r2SCAN meta-GGA gives HfLi2O6Te (R3, No. 146) a mass density of 6.52 g/cm³, a formation energy with respect to competing phases of -9 meV atom⁻¹ and a cohesive energy per atom of 5.21 eV atom⁻¹.

r2SCAN meta-GGA predicts that orthorhombic La2O5Ti has a mass density of 5.44 g/cm³, a formation energy with respect to competing phases of -24 meV atom⁻¹ and a cohesive energy per atom of 7.02 eV atom⁻¹. Experiment gives La2O5Ti (Pnma) a density of 5500 kg/m³.